Calculated properties

Formula  Space group  Method  Valence spin splitting [meV]  Valence spin splitting coefficient α [eV Å]  Conduction spin splitting [meV]  Conduction spin splitting coefficient α [eV Å]
orthorhombic LiHI  Immm  r2SCAN + spin-orbit coupling  0.00  0.00  0.00  0.00